We ran RPBE on a (11-20) slab of TiCuSn in #186 and found that its adsorption energy of Cl by RPBE is -2.00 eV, its adsorption energy of OH by RPBE is -1.49 eV and its adsorption energy of Cl less that of OH by RPBE is -0.51 eV.
We ran RPBE on the (132) surface of Mg6AgGa5 in Cmmm (remark: relaxed again to a volume 9% larger than its try's) and found that its adsorption energy of Cl by RPBE is -1.569 eV.